Calculations on the reaction Mo(CH2CHCH2)Cp(CO)2* → Mo(CH2CHCH2)(CO)2* + (Cp)* on Mo(321) precovered with 10.8 H per nm² (1.67 nm² cell) with rev-vdW-DF2 (remark: the barrier may be too high, as the path starts above the reactants' lowest state) yield a breaking Mo-C bond distance at the TS of 2.53 angstrom, a TS imaginary mode frequency with a frozen slab (absolute value) of 63 cm⁻¹, a q_Bader(ads) at the TS of -2.85 e and a zero-point vibrational energy correction to the forward reaction barrier of 0.01 eV.